Simulation summary

With rev-vdW-DF2, we obtain for the reaction CO2* → CO* + O* on Ir(211) precovered with 9.1 CO per nm² (1.09 nm² cell) a C-O distance in the transition state (breaking bond) of 1.74 Å, a magnitude of the transition state's imaginary frequency (rigid slab) of 374 cm-1, a net Bader charge on the adsorbate in the transition state of -0.77 e and a zero-point correction to the forward barrier of -0.06 eV.
Calculations on the surface reaction CH$_3$OH_ads → CH$_3$_ads + OH_ads on Rh(111) with an O precoverage of 11.9 × 10¹⁴ atoms/cm² (1.01 nm² of surface per periodic cell) with rev-vdW-DF2 yield a C-O distance in the transition state (breaking bond) of 2.33 Å, a magnitude of the transition state's imaginary frequency (rigid slab) of 411 cm-1, a net Bader charge on the adsorbate in the transition state of -0.01 e and a zero-point correction to the forward barrier of -0.15 eV.